Calculated properties

DFT-PBEsol gives AgTe₂V (space group R-3m) (in the unit cell of AgSbTe₂) an average distance from each atom to its closest neighbor of 2.945 Å and a mean distance between the vanadium site and the 6 closest atoms of 2.887 Å.

DFT-PBEsol predicts that ClCsFK (space group P4/mmm) (in the unit cell of CsRbFCl) has an average distance from each atom to its closest neighbor of 3.094 Å and a mean distance between the potassium site and the 6 closest atoms of 3.214 Å.

DFT-PBEsol gives HfO₄V (space group P-4m2) (in the unit cell of HfSnO₄) an average distance from each atom to its closest neighbor of 1.993 Å and a mean distance between the vanadium site and the 4 closest atoms of 1.968 Å.

DFT (LDA) predicts that Fe₃NiPdPt (space group P3m1) (in the unit cell of Fe₃CoPtNi) has an average distance from each atom to its closest neighbor of 2.341 Å and a mean distance between the palladium site and the 11 closest atoms of 2.514 Å.

PBE+D3(BJ) predicts that SSeZr (space group P-6m2) (in the unit cell of WSSe) has an average distance from each atom to its closest neighbor of 2.567 Å and a mean distance between the zirconium site and the 6 closest atoms of 2.567 Å.

DFT-r2SCAN predicts that calcium dibromide (space group P4₂/mnm) (in the unit cell of CaCl₂) has an average distance from each atom to its closest neighbor of 2.716 Å and a mean distance between the bromine site and the 3 closest atoms of 2.748 Å.

DFT-r2SCAN gives GaIn₂PSb₂ (space group I-4m2) (+2% strain along the [001] axis, no transverse cell relaxation) an average distance from each atom to its closest neighbor of 2.649 Å, a shortest Sb–neighbor distance in the first coordination shell of 2.675 Å and a maximum first-shell bond length around antimony of 2.816 Å.

DFT-PBE gives Al₃As₄B₅N₄ (space group Cm) (in the unit cell of Al₃B₅N₄P₄) an average distance from each atom to its closest neighbor of 1.722 Å and a d_avg (As site to first-shell neighbours) of 2.316 Å.

PBE+D3(BJ) predicts that S₄VZr (space group P-3m1) (+1% (0001) biaxial strain, out-of-plane dimension fixed) has an average distance from each atom to its closest neighbor of 2.469 Å, a shortest Zr–neighbor distance in the first coordination shell of 2.528 Å and a maximum first-shell bond length around zirconium of 2.528 Å.

DFT-PBEsol gives trilithium bismuthide (space group Fm-3m) (in the unit cell of Li₃Zn) an average distance from each atom to its closest neighbor of 2.741 Å and a mean distance between the bismuth site and the 8 closest atoms of 2.741 Å.

PBE+D3(BJ) gives arsenic (space group Cmce) (+3% strain along the [001] axis, no transverse cell relaxation) an average distance from each atom to its closest neighbor of 2.490 Å, a shortest As–neighbor distance in the first coordination shell of 2.490 Å and a maximum first-shell bond length around arsenic of 2.516 Å.

rev-vdW-DF2 predicts that α-SnSe (space group Pnma) (+2.25% uniaxial strain along [010], other dimensions held) has an average distance from each atom to its closest neighbor of 2.769 Å, a shortest Se–neighbor distance in the first coordination shell of 2.769 Å and a maximum first-shell bond length around selenium of 2.848 Å.

DFT-PBE gives MgAg2In (space group Fm-3m) (on the lattice of MgAg2Cd) an average distance from each atom to its closest neighbor of 2.909 Å and a mean distance between the indium site and the 8 closest atoms of 2.909 Å.

PBE+D3(BJ) gives Ca2CdSnF8 (space group P4mm) (on the lattice of Ca2PbSnF8) an average distance from each atom to its closest neighbor of 2.244 Å and a mean distance between the cadmium site and the 5 closest atoms of 2.177 Å.

DFT-PBEsol gives Sn3Si4C5Ge2 (space group Cm) (-2.4% biaxial strain in the (001) plane, other dimensions held) an average distance from each atom to its closest neighbor of 2.016 Å, a shortest C–neighbor distance in the first coordination shell of 1.824 Å and a maximum first-shell bond length around carbon of 2.352 Å.

rVV10 gives mackinawite (FeS) (space group P4/nmm) (on the lattice of FeSe) (remark: doubtful) an average distance from each atom to its closest neighbor of 2.202 Å and a mean distance between the sulfur site and the 4 closest atoms of 2.202 Å.